- InCu2 (space group Cmcm), neutral O in an interstitial position, 36-atom supercell: DFT-PBEsol density of states within about 0.4 eV of the Fermi level 0.282 states/eV per atom
- AlLuSi (space group Cmcm), neutral Lu-on-Al antisite defect, 36-atom supercell: hybrid DFT (HSE06) density of states within about 0.4 eV of the Fermi level 0.269 states/eV per atom
- Sn4VS5Se5 (space group P3m1): r2SCAN+D3(BJ) density of states within about 0.4 eV of the Fermi level 0.235 states/eV per atom, spin polarisation near the Fermi level 60.88 %, largest spin moment on one atom 1.637 μB
- orthorhombic Mo2C, Si replacing C, 1 out of 8: DFT-PBEsol density of states within about 0.4 eV of the Fermi level 0.595 states/eV per atom
- ordered VCl1.5Br1.5 (space group P-62m), Cd replacing vanadium, 1 out of 6: rev-vdW-DF2 density of states within about 0.4 eV of the Fermi level 0.583 states/eV per atom, spin polarisation near the Fermi level 93.16 %, net spin moment of the cell 9.002 μB, largest spin moment on one atom 1.809 μB
- Bi2CuY6 (space group P31m): DFT-PBEsol (remark: doubtful: two programs disagree under PBEsol) density of states within about 0.4 eV of the Fermi level 1.210 states/eV per atom
- TiScSr2O6 (space group Fm-3m): vdW-DF-cx density of states within about 0.4 eV of the Fermi level 0.533 states/eV per atom
- ordered Mg0.5Zn0.5Sc (space group P4/mmm), neutral Mg vacancy defect, 32-atom supercell: DFT-PBEsol density of states within about 0.4 eV of the Fermi level 0.987 states/eV per atom
- Pt6Mg5Ca (space group Cmmm), Pb replacing Mg (site 2 of 3), 1 out of 15: r2SCAN+rVV10 density of states within about 0.4 eV of the Fermi level 0.236 states/eV per atom
- Fe3Mg2P (space group R-3m), Ru replacing Fe, 1 out of 12: DFT-PBEsol (remark: not the ground state) density of states within about 0.4 eV of the Fermi level 0.763 states/eV per atom, spin polarisation near the Fermi level -32.46 %, net spin moment of the cell 17.88 μB, largest spin moment on one atom 1.704 μB
- Al3Ru4Mo (space group P4/mmm), neutral Al-on-Ru antisite defect, 32-atom supercell: DFT-PBEsol (remark: doubtful: the average over energy may be far from the value at the Fermi level itself, and can even change the other way) density of states within about 0.4 eV of the Fermi level 0.361 states/eV per atom
- ZrSc3O (space group Pm-3m), neutral O vacancy defect, 35-atom supercell: DFT-PBEsol density of states within about 0.4 eV of the Fermi level 1.192 states/eV per atom
- LaYRu2Zn (space group Imm2), neutral Y-on-Zn antisite, 30-atom cell: DFT (r2SCAN) density of states within about 0.4 eV of the Fermi level 0.697 states/eV per atom
- CuNi2IrSc4 (space group R-3m), Fe replacing Ni, Fe doping level: 25%: DFT (r2SCAN) density of states within about 0.4 eV of the Fermi level 0.571 states/eV per atom
- Rh4TiMg3 (space group P4/mmm), Pd replacing Rh, 1 out of 16: DFT (LDA) density of states within about 0.4 eV of the Fermi level 0.387 states/eV per atom
- W2B (space group I4/mcm), Fe replacing W, Fe doping level: 6.25%: r2SCAN+rVV10 density of states within about 0.4 eV of the Fermi level 0.477 states/eV per atom, spin polarisation near the Fermi level -5.80 %, net spin moment of the cell 2.137 μB, largest spin moment on one atom 2.462 μB
- TaHf2S4Se2 (space group P3m1), neutral S vacancy defect (site 2 of 4), 36-atom supercell: DFT (r2SCAN) (remark: doubtful: the average over energy may be far from the value at the Fermi level itself, and can even change the other way) density of states within about 0.4 eV of the Fermi level 0.208 states/eV per atom
- AgPd2W (space group P4/mmm), neutral Ag vacancy defect, 32-atom supercell: DFT (r2SCAN) density of states within about 0.4 eV of the Fermi level 0.552 states/eV per atom
- NbW2SSe5 (space group Cm): GFN1-xTB (tight binding) density of states within about 0.4 eV of the Fermi level 0.519 states/eV per atom
- Ni2IrSc4 (space group R-3m), neutral Sc vacancy defect (7-fold site), 28-atom supercell: r2SCAN+SOC density of states within about 0.4 eV of the Fermi level 0.584 states/eV per atom
- AuTi4N3 (space group P6_3/mmc): r2SCAN+SOC density of states within about 0.4 eV of the Fermi level 0.430 states/eV per atom
- Au3V (space group Pmmn), W replacing vanadium, 1 out of 8: DFT (LDA) density of states within about 0.4 eV of the Fermi level 0.868 states/eV per atom, spin polarisation near the Fermi level 11.07 %, net spin moment of the cell 2.221 μB, largest spin moment on one atom 2.124 μB
- Ti5NbC2N4 (space group P3m1), neutral C vacancy (site 1 of 2), 48-atom cell: DFT-PBEsol density of states within about 0.4 eV of the Fermi level 0.360 states/eV per atom
- Ti3Hf2CN4 (space group I4mm), P replacing N (site 2 of 4), 1 out of 20: hybrid DFT (HSE06) density of states within about 0.4 eV of the Fermi level 0.302 states/eV per atom